DFT results

## BaNaS3Sb (space group P21/c, no. 14)
r²SCAN and r²SCAN+rVV10 results
static relative permittivity: 10.4

## Mg2TiSnO6 (space group R3)
DFT (r2SCAN) results
vibrational free energy at 50 K: 73 meV per atom
vibrational free energy at 100 K: 72 meV per atom
vibrational free energy at 200 K: 66 meV per atom
vibrational free energy at 298 K: 53 meV per atom
vibrational free energy at 600 K: -20 meV per atom
vibrational free energy at 1000 K: -172 meV per atom

## Ca3AsBr3 (space group Pm-3m), at 300 K
r²SCAN+rVV10 results
phonon frequency below which 50% of the heat is carried: 98 cm⁻¹
phonon frequency below which 90% of the heat is carried: 169 cm⁻¹

## IrMnO6Sr (space group P312, no. 149)
hybrid DFT (HSE06) results
optical dielectric constant: 5.89
n: 2.43
birefringence δ: 0.766
sub-gap reflectivity R: 0.173
α_e: 17.7 Å³ per formula unit